Simulation summary

Q: What does PBE0-D3(BJ) give for the gas-phase reaction SiMe(NMe2)3 + H2O → Si(NMe2)3(OH) + CH4?
A: The molar enthalpy of reaction, Δ_rH_m, at 298 K is -108.9 kJ mol⁻¹ and the reaction entropy at a temperature of 298 K and a pressure of 1 bar is -6 J/(mol K).

Task: estimate the ωB97M-V//r2SCAN+rVV10 result for EtSH adsorbed on α-cristobalite SiO2(101) with 2.4 OSiMe3 and 2.4 OH per nm² (coverage 0.61 per nm², intact) (remark: not checked against measurements; one of several forms of this termination).
Answer: Ead (negative values indicate attraction to the surface) -0.55 eV

Task: estimate the r2SCAN ΔSCF result for Zr on Zn's site in wurtzite ZnO (P63mc) (charge +2, atom: O with 1 Zr at 1.99 Å and 3 Zn at 2.08 Å, 2.0 Å from the defect) (remark: such values missed their lab check).
Answer: ΔEB(O 1s) relative to the perfect crystal 1.52 eV, initial-state contribution to the O 1s core-level shift relative to the perfect crystal 1.57 eV and final-state relaxation contribution to the O 1s BE shift from the perfect-lattice value -0.05 eV

Task: estimate the PBE0-D3(BJ) on r2SCAN+rVV10 geometries result for the reaction Si-N + HF → Si-F + H-N of one molecule with one Si-N bond in non-crystalline Si3N4 (at one 1.74 Å bond picked as typical, with the attacked Si bonded to 4 N, and the leaving N to 3 Si at angles of 93° and 145° to the bond) (remark: the same calculation in r2SCAN+rVV10 missed its lab check on reaction energies; a learned potential made the glass; the molecule splits at another bond first; the attacked bond doesn't fully break).
Answer: overall reaction energy from the free gas molecule and guest-free glass to the product (negative if downhill) 0.08 eV

Q: What does DD-r2SCAN give for Mo in an interstitial position (Mo_i) in monoclinic HfO2 (net spin 2 μB at charge +2 and 1 μB at charge +1, in a metastable form at charge +1) (remark: such values missed their lab check)?
A: The E_rel (q = +2, from the q = +1 geometry) is 0.93 eV, the Huang–Rhys S of the final charge state +2 after a vertical transition at the geometry of charge state +1 is 23, the ħΩ (charge +2, +2/+1 configuration coordinate) is 32 meV, the E_rel (q = +1, from the q = +2 geometry) is 0.91 eV, the Huang–Rhys S of the final charge state +1 after a vertical transition at the geometry of charge state +2 is 23 and the ħΩ (charge +1, +2/+1 configuration coordinate) is 32 meV.

Task: estimate the r2SCAN-D4//PBE0-D3(BJ) result for the gas-phase reaction SiH3N(C(CH3)(NCH3))(CH3) → HMe-amd + SiH2 (HMe-amd: N,N'-dimethylacetamidine) (remark: not checked against measurements).
Answer: 298 K enthalpy of reaction 290.1 kJ mol⁻¹

Task: estimate the r2SCAN+rVV10 result for the reaction GaH(g) → GaH* (adsorption of a growth species) on clean GaN(11-20) surface (1.14 nm² cell) (remark: its k-points omit Γ, so the gap may be too wide).
Answer: highest occupied level of the slab (before adsorption, relative to vacuum) -6.21 eV, lowest unoccupied level of the slab (before adsorption, relative to vacuum) -3.12 eV, highest occupied level of the slab (with the molecule adsorbed, relative to vacuum) -5.67 eV and lowest unoccupied level of the slab (with the molecule adsorbed, relative to vacuum) -3.31 eV

Q: What does r2SCAN+rVV10 on r2SCAN geometries give for an extra In atom in organosilicate glass (SiCOH) with one methyl group to each Si (charge +1, Fermi level at mid-gap, mean over cells' lowest sites) (remark: not checked against measurements; the glass is a bond-switching model)?
A: The E_sol (ref. bulk In) is 1.06 eV and the insertion energy relative to an isolated In atom is -1.58 eV.

Q: What does binary-encounter-Bethe (BEB) theory on Hartree-Fock orbitals with an ωB97M-V threshold give for gaseous In(NCO) (name: (isocyanato)indium) (remark: not checked against measurements)?
A: The electron-impact ionisation rate coefficient for Maxwellian electrons at kT = 2 eV is 2.5e-16 m³/s, the electron-impact ionisation rate coefficient for Maxwellian electrons at kT = 3 eV is 1.9e-15 m³/s, the electron-impact ionisation rate coefficient for Maxwellian electrons at kT = 5 eV is 1.1e-14 m³/s and the electron-impact ionisation rate coefficient for Maxwellian electrons at kT = 10 eV is 5.5e-14 m³/s.

Task: estimate the DFT-r2SCAN result for a Si dangling bond (backed by two Si and one Ge, a centre of the Pb family) near the interface of Si0.75Ge0.25(001)/SiO2 interface with Si0.75Ge0.25 pseudomorphically strained to Si (0.9 Å into the Si0.75Ge0.25 from interface 1, total charge 0, reaction: Si-H → H in one of that atom's back bonds) (remark: one path at one site in one model; only H's modes are counted, with one too many at the saddle; the same calculation in HSE06 missed its lab check).
Answer: ΔE_ZPE‡ (forward, H) 0.000 eV, ZPE(TS) − ZPE(initial state), D isotope 0.000 eV, zero-point contribution to the barrier of the back reaction with hydrogen -0.008 eV, change in reverse barrier height due to zero-point energy, D case -0.006 eV, reaction-energy shift from zero-point motion for ¹H 0.008 eV and ZPE correction to the reaction energy (D) 0.006 eV

Task: estimate the DFT-PBEsol result for the band of the Si-H stretch of SiH bonded to three Si (12 modes per cell) on Si(110), with one H on each top Si atom (1.3 nm² cell).
Answer: average length of the stretching bonds 1.508 Å

Task: estimate the DFT-PBEsol result for the bcc Mo(110) / Rh2Si-terminated MnP-type RhSi(101) junction (listed from the bottom up, matched at 8:2 surface cells, strained by up to 2.7%, each crystal's close-packed rows turned from the last one's by 4°) (remark: the same calculation in r2SCAN missed its lab check; an idealized interface).
Answer: work of adhesion between lower Mo and upper RhSi 4.18 J/m^2

Task: estimate the DD-PBE0 result for an O vacancy trapping two H in amorphous InGaZnO4 prepared by cooling at 270 K/ps (8 sampled sites that can trap electrons, Fermi level at the conduction band minimum) (remark: a learned potential made the glass; not checked against measurements).
Answer: fraction of sites with thermodynamically stable charge state +2 75 % and fraction of sites with thermodynamically stable charge state 0 25 %

Q: What does ωB97X-D3(BJ) give for gaseous AlMe2(OtBu) (name: (tert-butoxo)dimethylaluminium)?
A: The Al–C interatomic distance (central atom to ligand) is 1.953 Å, the Al–O interatomic distance is 1.697 Å, the C–Al–C interatomic angle is 122 deg, the smallest angle between Al–C and Al–O bonds at the same Al atom is 116 deg and the maximum C-Al-O angle is 122 deg.

Task: estimate the ωB97M(2)//PBE0-D3(BJ) result for the gas-phase reaction Ge(dmamp)2 + HF → GeF(dmamp) + Hdmamp (dmamp: 1-dimethylamino-2-methyl-2-propoxo) (remark: not checked against measurements).
Answer: molar enthalpy of reaction, Δ_rH_m, at 298 K -31.5 kJ mol⁻¹

Task: estimate the DFT-r2SCAN result for P-doped Si3Ge (P-4m2, 3.12% of Ge sites substituted, 3.8×10²⁰ cm⁻³) (ordered alloy, periodic array of neutral dopants, at the undoped r2SCAN lattice, no spin-orbit coupling) (remark: the same calculation in HSE06 missed its lab check).
Answer: calculated change in the gap between the host-like VBM and CBM on doping -0.036 eV

Task: estimate the harmonic transition-state theory on r2SCAN+rVV10//rev-vdW-DF2 result for the dissociation of Zn(acac)* into Zn* and acac* on Cu(111) (acac: acetylacetonate) (remark: the same calculation in rev-vdW-DF2 missed its lab check on barriers).
Answer: log10 k_fwd (s⁻¹) at 200 °C 3.3, log10 k_fwd (s⁻¹) at 300 °C 5.0, log10 k_fwd (s⁻¹) at 400 °C 6.2 and log10(k_rev/s⁻¹) at 300 °C, per site at unit coverages 11.4

Q: What does DFT-r2SCAN give for near-interfacial H_i defect in an a-HfO2/a-In3GaZn2O8 stack (2.9 Å into the amorphous HfO2 from interface 2, bonded to 1 O at charge +1, bonded to 2 Hf + 1 Zn at charge -1) (remark: one site in one model; one charge is only metastable; its depth differs with its charge; the same calculation in HSE06 missed its lab check)?
A: The thermodynamic charge-state transition energy (+1/-1) measured from the valence band top of amorphous In3GaZn2O8 is 2.56 eV.

Q: What does r2SCAN ΔSCF give for an O atom (bonded to 2 Hf at 2.00 to 2.03 Å and 1 Ti at 2.15 Å; 2.9 Å from the defect's centre; 2.1 Å into the monoclinic HfO2(001) from the electrode's outer plane) at interstitial N (0.4 Å outside the electrode's outer plane) in a stack of Ti3AlC(001)/monoclinic HfO2(001)/Ti3AlC(001) (remark: atoms' shifts narrowly missed their lab check; one small model of the interface; the stack's own moments are left out; the oxide's binding energies are probably too high)?
A: The XPS binding energy of O 1s with respect to the Fermi level, calibrated to a single experimental line is 530.88 eV.

Q: What does rev-vdW-DF2 on r2SCAN+rVV10 geometries give for one Ne atom in organosilicate glass (SiCOH) with one methyl group to each Si (modelled as Si22C22O33H66) (at one cell's lowest site, centred 2.6 Å from the nearest atom of the undisturbed glass, closest contact Ne to H 2.62 Å) (remark: not checked against measurements; the glass is a bond-switching model)?
A: The dissolution energy (referenced to the free gas, negative if favorable) is -0.10 eV.

Q: What does PBE0-D3(BJ) on r2SCAN+rVV10 geometries give for the reaction Si-O + H2 → Si-H + H-O of one molecule with one Si-O bond in amorphous silicon oxycarbide with 9% C and no H (modelled as Si42C10O64) (mean over 3 typical bonds) (remark: barely checked against measurements; the glass is a bond-switching model; probably about 0.2 eV too low, to judge by coupled cluster on molecules; at some sites the attacked bond doesn't fully break)?
A: The barrier height ΔE‡ relative to the infinitely separated molecule and glass is 2.42 eV and the energy barrier relative to the most stable pre-reaction complex at the bond is 2.36 eV.

Q: What does DFT-HSE06 give for ZrNiGa (P-62m) (remark: not checked against measurements; the lattice has imaginary phonons at 295 K in one or more functionals)?
A: The AFS (sum of spin-up and spin-down) is 12.1 Å⁻², the average Fermi velocity is 5.35 ×10⁵ m/s and the Fermi-level DOS per atom is 0.223 states/(eV atom).

Task: estimate the ωB97M-V//r2SCAN+rVV10 result for TiCl4 on pristine rutile-type TiO2(110) (coverage 0.87 per nm², intact) (remark: not checked against measurements; depends on the slab's thickness; at best metastable, as a reacted form is lower in r2SCAN+rVV10).
Answer: Ead (negative values indicate attraction to the surface) -0.82 eV

Task: estimate the DFT-r2SCAN result for an O atom (bonded to 2 Ga and 2 Zn; 2.46 Å from the defect) at interstitial H (charge +1; as a hydroxyl; nearest metals Ga at 2.2 Å, Ga at 2.5 Å, Ga at 2.7 Å, In at 2.8 Å and Ga at 3.3 Å) in a-InGaZnO (In:Ga:Zn = 2:2:1) (remark: not checked against measurements; a learned potential made the glass; without the cell's charged background, about 0.2 eV higher per unit of positive charge; with the core hole its sign may differ).
Answer: O 1s binding energy shift in the initial-state approximation, relative to the O mean in the pristine film 0.20 eV and initial-state O 1s core-level shift (CLS) from the same atom's binding energy in the pristine structure 0.05 eV